First-principles data

compound & space group & case & functional & remark & result \\
\hline
ordered In0.5Al0.5S & Pnma & neutral sulfur vacancy defect (Vac_S) (3-fold site), 32-atom cell & B3LYP & - & computed widest DOS gap near the Fermi level EF 1.428 eV; computed energy separation between the highest filled and lowest empty states 1.428 eV \\
PtZrGe & Pnma & (010)-oriented surface, 5.9 Å film & r2SCAN meta-GGA & - & E_vac − EF 4.39 eV \\
ScIn2AlN4 & Amm2 & Cd substituting for Sc, 1 in 4 & HSE06 hybrid DFT & - & substitution energy 6.46 eV \\
W3Cr2Sc & Cm & - & r2SCAN meta-GGA & - & computed band gap 0.00 eV \\
Ti2Mg2SrO7 & Imm2 & neutral titanium vacancy defect (Vac_Ti), 24-atom cell & PBEsol+U & doubtful: the moment doesn't fit the electron count, so bands are partly filled on this k-mesh & computed widest DOS gap near the Fermi level EF 2.327 eV; computed energy separation between the highest filled and lowest empty states 0.000 eV \\
Au4Si & C2221 & - & r²SCAN+SOC & doubtful: it includes the strain energy of another functional's geometry & enthalpy of formation -0.02 eV per atom \\
La2SbSe & R-3m & (11-20)-oriented surface, 8.9 Å film & TM & - & E_vac − EF 3.10 eV \\
Ag6GeSO8 & I41/amd & substitutional molybdenum impurity at the silver site (Mo_Ag) (5-fold site), 1 in 12 & r2SCAN meta-GGA & doubtful: the run may have ended in a false, metastable or unconverged electronic or spin state & total spin magnetic moment of the cell 1 μB; largest on-site spin moment 0.517 μB \\
Ni2PtB & Cmcm & - & HSE12+SOC & - & computed band gap 0.00 eV \\
RbGeVCl6 & P312 & (11-20)-oriented surface, 13.0 Å film & HLE16 & - & largest on-site spin moment 2.471 μB \\
Pd2TeSe6 & P-31m & (0001)-oriented surface, 9.7 Å film & HSE06 hybrid DFT & - & computed band gap 0.00 eV \\
CuPt2Hf & - & (100) surface slab, about 8 Å thick ({110} on the underlying tetragonal axes), with Ag for the outermost Cu & r2SCAN meta-GGA & - & density of electronic states g(E) within roughly 0.2 eV on either side of the Fermi level 0.733 states/eV per atom \\